Calculations on CuBe₂InSe₄ (I4̄2m) with HSE06 hybrid DFT yield a calculated smallest direct gap of 2.23 eV, a mass per unit volume of 5.13 g cm⁻³ and a formation energy with respect to competing phases of 50 meV per atom.

With HSE06, on the structure from r²SCAN, we obtain for Cu₆Cr₃RhMo₄O₂₄ (C2/c) an electronic contribution to the dielectric constant of 7.70.

With r²SCAN+U, we obtain for Hg₂WO₄ (C2/c) a calculated E_gap of 2.19 eV.

With HSE06, on the structure from r²SCAN+U, we obtain for NpWO₆ (P4/nmm) an electronic contribution to the dielectric constant of 2.45.

With r²SCAN+U, we obtain for Ni2(SO4)3 (R-3) a total magnetic moment per atom of 0.00 μB per atom.

Calculations on the (1 0 2) MgZnCl₄ surface (P2/m) with r2SCAN meta-GGA yield a surface energy per unit area of 0.12 J/m2.

Calculations on LaHS (P6₃/mmc) with r2SCAN meta-GGA yield a G of 56 GPa and an elastic modulus of 136 GPa.

Calculations on ScTiNbB6 (R3m) with r2SCAN meta-GGA yield a mass per unit volume of 5.05 g cm⁻³, a formation energy with respect to competing phases of 12 meV per atom, a cohesion energy of 6.80 eV/atom and a density of states at the Fermi level of 0.10 per eV per atom.

Calculations on B₆P (R3̄m) with DD-RSH-CAM yield a calculated lowest direct band-to-band transition energy minus band gap in DD-RSH-CAM of 0.28 eV.

Calculations on Sn₄Sb₃ (R3̄m) with rev-vdW-DF2 yield an E_form of -0.03 eV/atom.

Calculations on the (1 0 3̄) Pt₄IrSe₄ surface (P2₁/c) with r2SCAN meta-GGA yield a work function of 5.32 eV.

With r2SCAN meta-GGA, we obtain for MoTc₆Ni (P6̄m2) a volume of 14.0 Å³ per atom.